Computed values

When amorphous Ge26Se56Te18 is calculated with r²SCAN+rVV10 (remark: a learned potential made the glass; its conductivities tend to be high), the glass-limit thermal conductivity at 300 K from Cahill's formula is 0.24 W m-1 K-1, the Cahill-Pohl minimum thermal conductivity at high temperature is 0.24 W m-1 K-1, the speed of sound (longitudinal) is 2.10 km s⁻¹ and the transverse speed of sound is 1.14 km s⁻¹.
We ran r²SCAN+rVV10 on amorphous 68.4SnO2-26.3SiO2-5.3In2O3 (mol%) (remark: a learned potential made the glass) and found that its glass-limit thermal conductivity at 300 K from Cahill's formula is 0.96 W m-1 K-1, its Cahill-Pohl minimum thermal conductivity at high temperature is 1.1 W m-1 K-1, its speed of sound (longitudinal) is 5.16 km s⁻¹ and its transverse speed of sound is 2.73 km s⁻¹.
When amorphous Sb31As19Se50 is calculated with r²SCAN+rVV10 (remark: a learned potential made the glass; its conductivities tend to be high), the glass-limit thermal conductivity at 300 K from Cahill's formula is 0.26 W m-1 K-1, the Cahill-Pohl minimum thermal conductivity at high temperature is 0.26 W m-1 K-1, the speed of sound (longitudinal) is 2.23 km s⁻¹ and the transverse speed of sound is 1.17 km s⁻¹.
When amorphous 64ZrO2-36SiO2 (mol%) is calculated with r²SCAN+rVV10 (remark: a learned potential made the glass), the glass-limit thermal conductivity at 300 K from Cahill's formula is 1.1 W m-1 K-1, the Cahill-Pohl minimum thermal conductivity at high temperature is 1.2 W m-1 K-1, the speed of sound (longitudinal) is 5.79 km s⁻¹ and the transverse speed of sound is 3.15 km s⁻¹.
When amorphous 49.6Ta2O5-18.5Y2O3-31.9SiO2 (mol%) is calculated with r²SCAN+rVV10 (remark: a learned potential made the glass), the glass-limit thermal conductivity at 300 K from Cahill's formula is 0.75 W m-1 K-1, the Cahill-Pohl minimum thermal conductivity at high temperature is 0.80 W m-1 K-1, the speed of sound (longitudinal) is 4.05 km s⁻¹ and the transverse speed of sound is 2.23 km s⁻¹.
When amorphous Ti61Ta33Nb6 oxide is calculated with r²SCAN+rVV10 (remark: a learned potential made the glass), the glass-limit thermal conductivity at 300 K from Cahill's formula is 0.97 W m-1 K-1, the Cahill-Pohl minimum thermal conductivity at high temperature is 1.1 W m-1 K-1, the speed of sound (longitudinal) is 5.07 km s⁻¹ and the transverse speed of sound is 2.73 km s⁻¹.
We ran r²SCAN+rVV10 on amorphous Zr63Hf37 oxide (remark: a learned potential made the glass) and found that its glass-limit thermal conductivity at 300 K from Cahill's formula is 1.0 W m-1 K-1, its Cahill-Pohl minimum thermal conductivity at high temperature is 1.1 W m-1 K-1, its speed of sound (longitudinal) is 5.37 km s⁻¹ and its transverse speed of sound is 2.77 km s⁻¹.
We ran r²SCAN+rVV10 on amorphous C57Si32H11 (2.362 g/cc) (remark: a learned potential made the glass) and found that its glass-limit thermal conductivity at 300 K from Cahill's formula is 1.6 W m-1 K-1, its Cahill-Pohl minimum thermal conductivity at high temperature is 2.3 W m-1 K-1, its speed of sound (longitudinal) is 9.55 km s⁻¹ and its transverse speed of sound is 5.75 km s⁻¹.